{"compound": "gadolinium platinum germanide GdPt2Ge2", "space_group": "P4/nmm, no. 129", "system": "neutral platinum vacancy (VPt) (4-fold site), 30-atom cell", "method": "TM", "density of states within about 0.4 eV of the Fermi level [states/eV per atom]": 0.556, "spin polarisation near the Fermi level [%]": -13.73, "net spin moment of the cell [μB]": 42.99, "largest spin moment on one atom [μB]": 6.794}
{"compound": "intermetallic LuPtAl", "space_group": "Pnma, no. 62", "system": "hafnium at the lutetium position (HfLu), 1 in 8", "method": "vdW-DF", "density of states within about 0.4 eV of the Fermi level [states/eV per atom]": 0.497}
{"compound": "In5SbTe9", "space_group": "P31m, no. 157", "method": "mBEEF", "density of states within about 0.4 eV of the Fermi level [states/eV per atom]": 0.234}
{"compound": "manganese iron zirconium silicide MnFeZrSi2", "space_group": "I-4m2, no. 119", "method": "r2SCAN", "density of states within about 0.4 eV of the Fermi level [states/eV per atom]": 0.440, "spin polarisation near the Fermi level [%]": 18.67, "largest spin moment on one atom [μB]": 2.845}
{"compound": "tin indium telluride SnIn2Te4", "space_group": "C2/m, no. 12", "method": "HLE17", "density of states within about 0.4 eV of the Fermi level [states/eV per atom]": 0.225}
{"compound": "scandium indium aluminum carbide Sc2InAlC", "space_group": "P4/mmm, no. 123", "method": "r2SCAN+rVV10", "density of states within about 0.4 eV of the Fermi level [states/eV per atom]": 0.222}
{"compound": "Au2Zn2Al", "space_group": "P2/c", "system": "Ge substituting for Al, 1 in 6", "method": "HISS", "density of states within about 0.4 eV of the Fermi level [states/eV per atom]": 0.242}
{"compound": "Mg3Y3RhCuZn", "space_group": "P3, no. 143", "system": "zirconium at the yttrium position (ZrY), 1 in 9", "method": "r2SCAN+SOC", "density of states within about 0.4 eV of the Fermi level [states/eV per atom]": 0.738}
{"compound": "hafnium zinc silicide Hf2ZnSi", "space_group": "P-1, no. 2", "method": "r2SCAN", "density of states within about 0.4 eV of the Fermi level [states/eV per atom]": 0.509}
{"compound": "titanium telluride Ti3Te", "space_group": "Pm-3n, no. 223", "system": "neutral tellurium vacancy (VTe), 32-atom cell", "method": "PBEsol", "density of states within about 0.4 eV of the Fermi level [states/eV per atom]": 1.433}
{"compound": "intermetallic Ta4ReWMn2", "space_group": "Pmm2, no. 25", "method": "HSE06", "density of states within about 0.4 eV of the Fermi level [states/eV per atom]": 0.346, "shear modulus (Hill average) [GPa]": 137.1, "Young's modulus (Hill average) [GPa]": 350.7, "highest zone-centre vibration of the computed cell [cm⁻¹]": 296.4, "energy of mixing from Ta2WMn and Ta2ReMn in the Pmma structure [meV/atom]": 1.266, "Poisson's ratio (Hill average)": 0.279}
{"compound": "tin telluride Sn2Te3", "space_group": "R-3m, no. 166", "system": "selenium at the tellurium position (SeTe) (3-fold site), 1 in 21", "method": "MS-B86bl", "density of states within about 0.4 eV of the Fermi level [states/eV per atom]": 0.467}